First-principles data

Q: What does the study of a defect (r²SCAN, against HSE06's band edges) give for Cu<sub>i</sub> in GeSiO<sub>4</sub> (space group P3<sub>1</sub>21)?
A: The ΔH<sub>f</sub> of the defect at E<sub>F</sub> = E<sub>VBM</sub> + E<sub>g</sub>/2 in its most favorable growth limit is 1.32 eV and the interstitial formation energy at mid-gap (elemental reference) is 1.32 eV.

Q: What does the study of a defect (r²SCAN, against HSE06's band edges) give for Li on Ga's site in Ga2BiP (space group I-42d)?
A: The ΔH<sub>f</sub> of the defect at E<sub>F</sub> = E<sub>VBM</sub> + E<sub>g</sub>/2 in its most favorable growth limit is 1.33 eV.

Task: estimate the the study of a defect (r²SCAN, against HSE06's band edges) result for Cd<sub>In</sub> in In<sub>3</sub>AlP<sub>4</sub> (space group P-43m).
Answer: ΔH<sub>f</sub> of the defect at E<sub>F</sub> = E<sub>VBM</sub> + E<sub>g</sub>/2 in its most favorable growth limit 0.32 eV

Task: estimate the the study of a defect (r²SCAN+rVV10, against HSE06's band edges) result for Pd<sub>Ga</sub> in Ag<sub>2</sub>Ga<sub>2</sub>Te<sub>3</sub>S (space group C2).
Answer: ΔH<sub>f</sub> of the defect at E<sub>F</sub> = E<sub>VBM</sub> + E<sub>g</sub>/2 in its most favorable growth limit 1.59 eV and E<sub>form</sub> (lowest-energy defect site, midgap E<sub>F</sub>, growth conditions favouring the defect) 1.59 eV

Q: What does the study of a defect (r²SCAN, against HSE06's band edges) give for Co<sub>i</sub> in SnGeO<sub>4</sub> (space group Cmmm)?
A: The ΔH<sub>f</sub> of the defect at E<sub>F</sub> = E<sub>VBM</sub> + E<sub>g</sub>/2 in its most favorable growth limit is 0.34 eV and the interstitial formation energy at mid-gap (elemental reference) is 0.34 eV.

Q: What does the study of a defect (r²SCAN, against HSE06's band edges) give for Al<sub>i</sub> in La<sub>3</sub>YO<sub>6</sub> (space group R-3)?
A: The ΔH<sub>f</sub> of the defect at E<sub>F</sub> = E<sub>VBM</sub> + E<sub>g</sub>/2 in its most favorable growth limit is -0.56 eV and the interstitial formation energy at mid-gap (elemental reference) is -0.99 eV.

Q: What does the study of a defect (r²SCAN, against HSE06's band edges) give for Co<sub>i</sub> in Cu<sub>2</sub>GaAlS<sub>4</sub> (space group I-4)?
A: The ΔH<sub>f</sub> of the defect at E<sub>F</sub> = E<sub>VBM</sub> + E<sub>g</sub>/2 in its most favorable growth limit is 2.37 eV and the interstitial formation energy at mid-gap (elemental reference) is 2.37 eV.

Q: What does the study of a defect (r²SCAN, against HSE06's band edges) give for Cr<sub>Si</sub> in Cu<sub>2</sub>ZnSiTe<sub>2</sub>Se<sub>2</sub> (space group C2)?
A: The ΔH<sub>f</sub> of the defect at E<sub>F</sub> = E<sub>VBM</sub> + E<sub>g</sub>/2 in its most favorable growth limit is 0.91 eV.

Task: estimate the the study of a defect (r²SCAN+rVV10, against HSE06's band edges) result for interstitial N in Cu2HgSiTe3S (space group Cm).
Answer: ΔH<sub>f</sub> of the defect at E<sub>F</sub> = E<sub>VBM</sub> + E<sub>g</sub>/2 in its most favorable growth limit 3.92 eV and interstitial formation energy at mid-gap (elemental reference) 1.76 eV

Q: What does the study of a defect (r²SCAN, against HSE06's band edges) give for Mn on B's site in chalcopyrite CuBSe2 (space group I-42d)?
A: The ΔH<sub>f</sub> of the defect at E<sub>F</sub> = E<sub>VBM</sub> + E<sub>g</sub>/2 in its most favorable growth limit is 0.06 eV.

Q: What does the study of a defect (r²SCAN, against HSE06's band edges) give for S<sub>i</sub> in Zn<sub>2</sub>GaO<sub>2</sub>N (space group Cmc2<sub>1</sub>)?
A: The ΔH<sub>f</sub> of the defect at E<sub>F</sub> = E<sub>VBM</sub> + E<sub>g</sub>/2 in its most favorable growth limit is 5.67 eV and the interstitial formation energy at mid-gap (elemental reference) is 3.71 eV.

Q: What does the study of a defect (r²SCAN+rVV10, against HSE06's band edges) give for Mg on Bi's site in BiSb7Te12 (space group C2/m)?
A: The ΔH<sub>f</sub> of the defect at E<sub>F</sub> = E<sub>VBM</sub> + E<sub>g</sub>/2 in its most favorable growth limit is -0.23 eV.

Task: estimate the the study of a defect (r²SCAN, against HSE06's band edges) result for Bi<sub>Hf</sub> in Ba<sub>4</sub>HfO<sub>6</sub> (space group R-3c).
Answer: ΔH<sub>f</sub> of the defect at E<sub>F</sub> = E<sub>VBM</sub> + E<sub>g</sub>/2 in its most favorable growth limit -0.19 eV

Q: What does the study of a defect (r²SCAN+rVV10, against HSE06's band edges, with one trapped carrier's self-interaction removed) give for As<sub>Te</sub> in MgCd<sub>3</sub>Te<sub>4</sub> (space group Amm2)?
A: The ΔH<sub>f</sub> of the defect at E<sub>F</sub> = E<sub>VBM</sub> + E<sub>g</sub>/2 in its most favorable growth limit is 0.52 eV.

Q: What does the study of a defect (r²SCAN+rVV10, against HSE06's band edges) give for O<sub>i</sub> in SnGe<sub>7</sub>Te<sub>8</sub> (space group R3m)?
A: The ΔH<sub>f</sub> of the defect at E<sub>F</sub> = E<sub>VBM</sub> + E<sub>g</sub>/2 in its most favorable growth limit is 1.37 eV and the interstitial formation energy at mid-gap (elemental reference) is -1.46 eV.

Q: What does the study of a defect (r²SCAN, against HSE06's band edges) give for Pb on Be's site in zinc-blende BeS (space group F-43m)?
A: The ΔH<sub>f</sub> of the defect at E<sub>F</sub> = E<sub>VBM</sub> + E<sub>g</sub>/2 in its most favorable growth limit is 3.77 eV.